Y₂Rh₅InGa₂ (P4/mbm, #127)
functional: r2SCAN
states at the Fermi level per eV per atom of its element (Y 4d): 0.34
states at the Fermi level per eV per atom of its element (Rh 4d): 0.41
states at the Fermi level per eV per atom of its element (In 5s): 0.038
states at the Fermi level per eV per atom of its element (In 5p): 0.45
states at the Fermi level per eV per atom of its element (Ga 4s): 0.030
states at the Fermi level per eV per atom of its element (Ga 4p): 0.26

ZnVO(SeO₃)₂ (P2₁/c, #14)
functional: r²SCAN+U
mean spins with what they induce (V): 1 μB

Ta₂V₂Mo₃ (C2/m, #12)
functional: r2SCAN
mean Bader charge (Ta): 0.22 e
mean Bader charge (V): 0.54 e
mean Bader charge (Mo): -0.51 e

Sc2UO6 (P42/mnm)
functional: r2SCAN
energy above hull: 0.0 meV/atom
cohesive energy: 7.02 eV/atom
density: 6.08 g/cm³
formation energy with spin-orbit coupling: -3.651 eV/atom

TlBa2F8 (Imm2)
functional: r2SCAN
states at Fermi level with spin-orbit coupling: 0.47 per eV per atom

C₂₄H₃₀Cl₂N₆Pd (P-1, #2)
functional: r²SCAN+rVV10
electrons per atom (filled shells, C 2p): 2.8
band centre from the valence band top (filled shells, C 2p): -4.94 eV
electrons per atom (filled shells, Cl 3p): 5.5
band centre from the valence band top (filled shells, Cl 3p): -1.78 eV

C₃H₇N₂O₄PS (P2₁/c, #14)
functional: r²SCAN+rVV10
field gradient Vzz (P): -3.48 ×10²¹ V/m²
field gradient's asymmetry (P): 0.62
field gradient Vzz (S): 18.9 ×10²¹ V/m²
field gradient's asymmetry (S): 0.76
quadrupole coupling size (S): 31.7 MHz
highest NQR line (S): 17.3 MHz

DyMoB4 (Pbam)
functional: r2SCAN
electron mass (along a): 0.44 m_e
electron mass (along c): 0.45 m_e
electron mass (along b): 0.91 m_e